{"formula": "Ca adatom on a free-standing 1T-TiS2 monolayer with a nearest-neighbour S divacancy across the layer, one vacancy in the top and one in the bottom face", "case": "at the saddle point for penetration through the sheet", "xc": "r²SCAN+rVV10", "remark": "the highest hop lies on one face, not in the crossing", "distance from the sheet's mid-plane [Å]": 1.92, "Bader charge of Ca [e]": 1.54, "shortest Ca-S distance [Å]": 2.73, "shortest Ca-Ti distance [Å]": 3.12, "deformation energy of the sheet [eV]": 2.94}
{"formula": "one strontium atom on free-standing monolayer 1H-MoTe2 with one molybdenum vacancy", "case": "at the preferred binding site", "xc": "r²SCAN+rVV10", "distance from the sheet's mid-plane [Å]": 0.00, "Bader charge of Sr [e]": 1.28, "Hirshfeld moment of Sr [μB]": 0.07, "net spin moment [μB]": 2, "shortest Sr-Te distance [Å]": 3.04, "shortest Sr-Mo distance [Å]": 3.69}